Simulation summary

compound, symmetry, theory, result
β1-Cu3Al, Fm-3m, DFT (r2SCAN), mean ε2 of the transitions between bands from 800 to 2500 nm 0.4; mean absorption of a small sphere in water from 700 to 1350 nm 0.5 μm² per μm³; mean absorption of a small sphere in water from 400 to 700 nm 29.6 μm² per μm³
SrCaPt, "Pnma, orthorhombic", hybrid DFT (HSE06), density 6.19 g/cm³; energy above competing phases -4 meV/atom
Fe₃Co₂B₄, "Immm, orthorhombic", "a learned potential, quasi-harmonic to first order, on a structure that the potential relaxed and DFT didn't", mean linear thermal expansion at 300 K by a learned potential 7.7 10⁻⁶/K; mean linear thermal expansion from 300 to 1000 K by a learned potential 9.3 10⁻⁶/K; mean Grüneisen parameter at 300 K by a learned potential 1.32; thermal pressure coefficient at 300 K by a learned potential 4.72 MPa/K; thermal expansion along a at 300 K by a learned potential 1.3 10⁻⁶/K; thermal expansion along b at 300 K by a learned potential 7.7 10⁻⁶/K
Au₂GeS₃, "Cmc2₁, orthorhombic", DFT (r2SCAN), volume 28.1 Å³ per atom